With r2SCAN meta-GGA, we obtain for neutral Vac_Al in Al2CaC2 in P-3m1 (Al-rich) an E_f (unrelaxed) of 6.07 eV.

With r2SCAN meta-GGA, we obtain for neutral Vac_Eu in SnHgEu in P63mc (Eu-rich) an E_f (unrelaxed) of 2.45 eV and a change in total magnetization of -8.1 μ_B.

Calculations on N_Se in Cu2BiLaO2Se2 in P4mm (site 1a at 0 0 0.48) with HSE06 hybrid DFT yield an E(0/-) - E_VBM of 0.37 eV and an E_CBM - E(0/-) of 0.64 eV.

With r2SCAN meta-GGA, we obtain for a RuZr3O(010) slab in Cmcm (2 O termination above Zr) a work function φ of 3.2 eV.

With r2SCAN+rVV10, we obtain for molybdenum sulfoselenide in P-3m1 an energy per unit area required to peel a layer from the bulk of 21.0 meV/Å², an E_exfol/atom of 64 meV per atom, an E_exf (lower-energy stacking) of 22.9 meV/Å² and an electrostatic potential step across the monolayer of 0.74 eV.

Calculations on Al_Mg in bridgmanite (magnesium metasilicate) (in the growth that favours it most) with r2SCAN with HSE06 band edges (remark: further charges may be stable) yield a formation energy with the Fermi level at midgap of 0.66 eV.

Calculations on a CmSi2(101) slab in I41/amd (Cm termination above Si) with r2SCAN meta-GGA yield an outer atoms move out from slab middle (Cm) of -0.35 Å.

With r2SCAN with HSE06 band edges, we obtain for Tm_Zn in Zn3MgO4 in Pmn21 (site 4b at 0.25 0.33 0.5, in the growth that favours it most) a formation energy with the Fermi level at midgap of -0.09 eV.

With HSE06 hybrid DFT, we obtain for an AlInAg2Se4(101) slab in I-4 (Ag termination above Se, from the bulk band edges) an IP of 6.0 eV.

Calculations on Ce on Zn's site in ilmenite-type ZnSnO3 in R-3 (in the growth that favours it most) with r2SCAN with HSE06 band edges (remark: further charges may be stable) yield a formation energy with the Fermi level at midgap of -1.34 eV.

With r2SCAN meta-GGA, we obtain for magnesium diselenite in Pbcn a computed Eg (direct) of 3.51 eV.

Calculations on N_Al in Al2GaN3 in Cm (site 2a at 0.67 0 0.33) with r2SCAN with HSE06 band edges (remark: further charges may be stable) yield a zero-phonon line (ZPL) for electron capture at q = +1 of 2.38 eV, a Franck-Condon shift dFC for capture of an electron by a center of charge +1 of 0.77 eV, an avg. phonon energy (e⁻ capture at q = +1) of 69 meV, a lower bound to the Huang-Rhys S factor for electron capture at a centre in charge state +1 of 11.1, a classical CC-diagram barrier to nonradiative electron trapping by a defect of charge +1 of 0.85 eV and a peak emission energy Eem for electron capture at charge +1 (if radiative) of 1.62 eV.

Calculations on Zn on Ga's site next to a vacancy of In in CuAu-I ordered InGaAs2 in P-4m2 (an ordered alloy) with HSE06 hybrid DFT (remark: Zn_Ga–v_In(0) can rearrange into a lower defect; the host may rearrange around Zn_Ga–v_In(0)) yield a net magnetic moment of the defect with charge 0 of 0 μ_B.

With HSE06 hybrid DFT, we obtain for a HfPdF6(10-11) slab in R-3 (a half-occupied layer of Pd termination above F, from the bulk band edges) an electron affinity (EA) of 5.2 eV.

With HSE06 hybrid DFT, we obtain for the (110) surface of CdZn3Te4 in P-43m (ending in Te over 2 Zn, from the bulk band edges) an IP of 5.7 eV.

With r2SCAN with HSE06 band edges, we obtain for Vac_Te in Be4Te3Se in P-4m2 (site 2f at 0.5 0.5 0.26) (remark: further charges may be stable) a zero-phonon line for hole capture in charge state 0 of 1.36 eV, a reorganization energy for hole capture by the q = 0 defect of 0.87 eV, a mean phonon energy of the q → q + 1 hole-capture transition with q = 0 of 37 meV, a lower-bound Huang-Rhys factor for capture of a hole by the defect with charge 0 of 23.5 and a classical NMP hole-capture barrier (initial charge state 0) of 0.07 eV.

With r2SCAN meta-GGA, we obtain for a small electron polaron in ZnMgS2 in P-4m2 (remark: no self-trapped carrier was found) a polaron binding energy of 0.00 eV.

Calculations on Mn on Sc's site in Sc6WO12 in R-3 with r2SCAN with HSE06 band edges (remark: further charges may be stable) yield a free-to-bound emission linewidth at 300 K (electron capture in charge state +1) of 0.73 eV.

With r2SCAN+U+rVV10, we obtain for CdMn2Cl6 in C2/m a single-layer strain on separation from the parent crystal of -0.2 %, a basal spacing of the crystal of 5.82 Å and a shortest interatomic distance between layers of 3.59 Å.

Calculations on the (100) surface of rock-salt HfN in Fm-3m (ending in HfN over HfN) with r2SCAN meta-GGA yield a surface energy σ of 1.7 J/m^2.

Calculations on a LuB2C2(100) slab in P4/mbm (B termination above C) with r2SCAN meta-GGA yield a work function φ of 5.8 eV.

Calculations on Vac_Ca in InCa3P3 in Pnma (site 4c at 0.27 0.25 0.29) with HSE06 hybrid DFT (remark: further charges may be stable) yield an E(2+/0) - E_VBM of 0.27 eV, an E_CBM - E(2+/0) of 1.41 eV, an E(0/2-) - E_VBM of 0.38 eV and an E_CBM - E(0/2-) of 1.30 eV.

Calculations on F_Se in AuAgTeSe3 in P21/m (site 2e at 0.4 0.25 0.35, in the growth that favours it most) with r2SCAN+rVV10 with HSE06 band edges yield a formation energy with the Fermi level at midgap of 1.89 eV.

With r2SCAN+U, we obtain for Co and Y on each other's sites in Y2Co(SO4)2(TeO3)2 in P-1 (charge: 0) a formation energy of a pair of neighbouring anti-site defects of 2.10 eV.

Calculations on a manganese fluosilicate(0001) slab in R-3 (a half-occupied layer of Mn termination above 3 F, from the bulk band edges) with HSE06 hybrid DFT yield an electron affinity (EA) of 2.5 eV.

With r2SCAN meta-GGA, we obtain for a Zn2Lu(011) slab in Imma (Zn termination above Lu) a surface energy σ of 1.2 J/m^2.

With r2SCAN with HSE06 band edges, we obtain for La_Ca in MgCa2O3 in P-3m1 (in the growth that favours it most) (remark: further charges may be stable) a formation energy with the Fermi level at midgap of -0.33 eV.

Calculations on a Ga2ZnGeN4(101) slab in I-42m (a half-occupied layer of Zn termination above N, from the bulk band edges) with HSE06 hybrid DFT yield an electron affinity (EA) of 3.4 eV.

Calculations on O_Se in 3R-tungsten(IV) selenide (site 3a at 0 0 0.25, in the growth that favours it most) with r2SCAN+rVV10 with HSE06 band edges yield a formation energy with the Fermi level at midgap of 0.66 eV.

With HSE06 hybrid DFT, we obtain for an Al7GaO12(01-12) slab in R-3 (a half-occupied layer of O termination above 4 O and GaAl3, from the bulk band edges) an electron affinity (EA) of 2.3 eV.

With r2SCAN meta-GGA, we obtain for a Ca2NI(10-10) slab in P63/mmc (I (out of Ca2I) termination above 2 Ca (out of Ca2I) and 2 N) a surface energy σ of 0.4 J/m^2.

Calculations on a configurationally random alloy of Cu2Hg0.5Mn0.5SnS4 in I-42m with r2SCAN meta-GGA yield an average Hg–S nearest-neighbor distance of 2.56 Å and an average Mn–S nearest-neighbor distance of 2.42 Å.